{"formula": "divanadium nitride", "sg": "P-31m", "case": "Al dissolved, chemical-potential range limited by precipitation of the pure elements or by vacancies forming spontaneously, without other compounds as competing phases", "xc": "r2SCAN", "remark": "this method missed its lab check", "equilibrium Ea for V-vacancy-assisted diffusion from the ground-state site, V-rich [eV]": 5.25, "equilibrium activation energy Q for diffusion via V vacancies in the N-rich limit, measured from its lowest-energy site [eV]": 3.61}